According to PET-MAD (a learned potential), a Σ13(510) W grain boundary with B and H at interstitial sites 1 and 3, respectively has a grain boundary segregation energy per defect of -2.41 eV and a GB expansion eGB of 0.385 Å.
According to PET-MAD (a learned potential), Ge hopping along Si¹⁺-Se(for O)-Si⁴⁺ at a Si(110)/SiO2 interface, model A (across 28: Si-O-Si 150°) at +4.0% strain has an energy change ΔE of the diffusion jump of 0.202 eV and a migration barrier height ΔEm of 0.815 eV.
At the DFT (r2SCAN) level, As for Ge in the film (site 3, with 1 Ti and 3 Si as neighbours) at a contact of amorphous Ti0.50(Si,Ge)0.50 on Si0.5Ge0.5, sample 7 shows a change in volume relative to the undoped structure of -0.667 Å³, an energy retained once the dopant has been removed of 0.00010 eV and an unsigned residual change in volume following dopant removal of 0.083 Å³.
At the PET-MAD (a learned potential) level, Ge hopping along O-Sn(for Si⁴⁺)-O at a Si(001)/SiO2 interface, model A (around 1: Si-O-Si 118° and 132°) at +5.0% strain shows a formation energy referenced to the atom in crystalline Si of 0.514 eV and an energy change ΔE of the diffusion jump of 0.955 eV.
According to hybrid DFT (HSE06), Bi hopping along Si⁰-Si³⁺-O at a Si(001)/SiO2 interface, model A (entry 1: Si-Si 2.39 Å, Si-O-Si 118°) at -0.5% strain has an energy change ΔE of the diffusion jump of 0.163 eV and a migration barrier height ΔEm of 0.613 eV.
At the r2SCAN-D4 (Psi4) level, the exchange channel of the reaction between F₃Si–OCF₃ and COF₂ shows an energy barrier of 1.426 eV and a reaction energy ΔE of -0.435 eV.
According to PET-MAD (a learned potential), Be hopping along Si³⁺-O-Si⁴⁺ at a Si(001)/SiO2 interface, model B (across 1: Si-O-Si 123°) at +1.4% strain has an energy change ΔE of the diffusion jump of -0.869 eV and a migration barrier height ΔEm of 0.294 eV.
At the PET-MAD (a learned potential, unrelaxed) level, sample 3 of the Si/amorphous Ti₀.₅₀Si₀.₅₀ junction with Si replaced by Sn at site 4 of the film (neighbour shell of 7 Ti and 3 Si) shows a segregation energy relative to the bulk of 1.46 eV.
At the DFT (r2SCAN) level, As for Si in plane 3 (site 1, with 4 Si as neighbours) at a contact of amorphous Ti0.50Si0.50 on Si, sample 14 shows a change in volume relative to the undoped structure of 6.26 Å³, an energy retained once the dopant has been removed of 0.00017 eV and an unsigned residual change in volume following dopant removal of 0.16 Å³.
According to PET-MAD (a learned potential), the Si³⁺–O–Si⁴⁺ migration path of Ga across site 2 (Si(001)/SiO₂ interface, model B, θ(Si–O–Si) = 125°) has a formation energy referenced to the atom in crystalline Si of 2.48 eV and an energy change ΔE of the diffusion jump of -0.170 eV.
At the MP2 (PySCF) level, the reaction in which Ga(NH₂) inserts into the bond between H₃Si and SiH₃ shows an energy of the insertion transition state relative to the free reactants of 134.76 kJ/mol and an energy change of the reaction of -63.16 kJ/mol.
According to a tunnelling model on HSE06 + spin-orbit coupling, Ga for Si in plane 2 (site 6, with 2 Ti and 4 Si as neighbours) at a contact of amorphous Ti0.50Si0.50 on Si, wide sample 3 has a log base 10 of the area-specific contact resistance in Ω cm² of -8.19.
At the OrbMol (a learned potential, on PBE0 structures) level, the reaction in which SiF₂ inserts into the bond between Cl₃Si and PH₂ shows an E(separated reactants) − E(complex) of 7.73 kJ/mol, an energy of the insertion transition state relative to the free reactants of 123.89 kJ/mol and an energy change of the reaction of -104.81 kJ/mol.
According to r2SCAN (VASP, relaxed), antimony replacing silicon at site 4 (surrounded by 1 Pt and 3 Si) in atomic plane 1 of sample 1 of an amorphous Pt₀.₅₀Si₀.₅₀ contact on silicon has a segregation energy relative to the bulk of -0.975 eV, a change in n-type Schottky barrier height of -0.287 eV and a change in volume relative to the undoped structure of 9.60 Å³.
According to PET-MAD (a learned potential), Ge diffusion along the Si³⁺-Si³⁺-O path in amorphous SiO₂ containing an oxygen vacancy (entry 6, Si-Si distance 2.32 Å, Si-O-Si angle 155°) has a formation energy referenced to the atom in crystalline Si of 3.16 eV and an energy change ΔE of the diffusion jump of 0.541 eV.
According to hybrid DFT (HSE06), B hopping along Si²⁺-N(for O)-Ge(for Si⁴⁺) at a Si(001)/SiO2 interface, model B (across 26: Si-O-Si 153°) at +7.5% strain has an energy change ΔE of the diffusion jump of -0.311 eV and a migration barrier height ΔEm of 2.21 eV.
According to r2SCAN (our DFT code), O/Be(0001) at -3% strain has an E_ads(O) at 1/4 ML of -3.71 eV, an adsorption energy of oxygen on increasing the coverage from 1/4 to 1/2 ML of -3.19 eV, a differential O adsorption energy from 1/2 to 1 ML of -0.42 eV and a work function at 1/4 ML relative to the clean surface of 0.18 eV.
At the PET-MAD (a learned potential) level, silicon diffusion from Si²⁺ via O to Si⁴⁺ in model A of the Si(001)/SiO₂ interface (across-type hop 19, ∠Si–O–Si = 144°) shows a formation energy referenced to the atom in crystalline Si of 4.01 eV and an energy change ΔE of the diffusion jump of 0.175 eV.
At the hybrid DFT (HSE06) level, C hopping along Si⁰-Ge(for Si³⁺)-NH(for O) at a Si(110)/SiO2 interface, model D (entry 28: Si-Si 2.34 Å, Si-O-Si 139°) shows a formation energy referenced to the atom in crystalline Si of 1.36 eV and an energy change ΔE of the diffusion jump of 1.81 eV.
According to r2SCAN (VASP, relaxed, spin orbit: False), the In-for-Si substitution at plane 3, site 4 (4-fold coordinated by Si) in a-Ti₀.₆₂Si₀.₃₈-on-Si contact sample 1 has a segregation energy relative to the bulk of -0.804 eV, a change in n-type Schottky barrier height of 0.332 eV and a change in volume relative to the undoped structure of 7.01 Å³.
According to PET-MAD (a learned potential), As migration along the O-Si⁴⁺-O path at a rough Si(001)/SiO₂ interface (around site 24, Si-O-Si angles 145° and 131°) has a formation energy referenced to the atom in crystalline Si of 4.63 eV and an energy change ΔE of the diffusion jump of -0.420 eV.
According to a tunnelling model on HSE06 (VASP, unrelaxed), the Si₀.₅Ge₀.₅/amorphous Ti₀.₃₃(Si,Ge)0.67 interface (sample 4) with Ga in place of Si at site 2 of layer 3 (neighboring atoms: 1 Ge and 3 Si) has a log base 10 of the area-specific contact resistance in Ω cm² of -9.17.
At the a tunnelling model on r2SCAN (VASP, relaxed, spin orbit: False) level, boron replacing silicon at site 1 (surrounded by 2 Pt and 2 Si) in atomic plane 1 of sample 2 of an amorphous Pt₀.₅₀Si₀.₅₀ contact on silicon shows a log base 10 of the area-specific contact resistance in Ω cm² of -9.26.
According to r2SCAN (VASP, on a learned potential's structure, coarse mesh), a Σ5 twist boundary on the (100) plane of molybdenum in its second configuration, with the compressed atomic site left vacant has a grain boundary segregation energy per defect of -1.96 eV and a GB energy of 2.90 J/m^2.